With ωB97M-V//r2SCAN+rVV10, we obtain for the reaction Zr(OiPr)2* + 2 F* → Zr vacancy + ZrF2(OiPr)2(g) at a top Zr atom (originally bonded to 6 F) on beta-ZrF₄ (100) (periodic surface cell, 1.54 nm² in area) (remark: not checked against measurements; a state may be metastable) an etch product desorption energy of 4.28 eV.

Calculations on the reaction Al(CH3COO)3* + 3 H* (on O) → Al vacancy holding 3 H + Al(CH3COO)3(g) at a top Al atom (originally bonded to 3 O) on adsorbate-free amorphous Al₂O₃ (periodic surface cell, 1.11 nm² in area) with r2SCAN+rVV10 (remark: not checked against measurements; one patch of a glass that a learned potential made) yield an etch product desorption energy of 4.16 eV.

Calculations on the reaction Hf(hfac)4* → Hf vacancy + Hf(hfac)4(g) at a top Hf atom (originally bonded to 5 F and 1 O) on amorphous HfO2 with 6.7 F per nm² (1.19 nm² cell) with ωB97M-V//r2SCAN+rVV10 (remark: not checked against measurements; a state may be metastable; crowded by its periodic images; one patch of a glass that a learned potential made; the surface is metastable, as it has a lower form) yield an etch product desorption energy of 3.45 eV.

Calculations on the reaction Hf(NMe2)3* + F* → Hf vacancy + HfF(NMe2)3(g) at a top Hf atom (originally bonded to 6 F) on (100) surface of HfF₄ (periodic surface cell, 1.52 nm² in area) with RPBE//r2SCAN+rVV10 (remark: not checked against measurements; a state may be metastable) yield an etch product desorption energy of -1.21 eV.